Simulation summary

yttrium indium gallium nitride YIn2Ga2N5 (Imm2, No. 44) by r²SCAN => orientationally averaged effective hole mass (harmonic average) 0.588 m₀
potassium barium tungsten oxide K2BaW2O8 (R-3m, No. 166) by PBEsol => mean electronic dielectric constant ε∞ 3.034, polarization-averaged long-wavelength refractive index 1.742, refractive index difference ne − no -0.048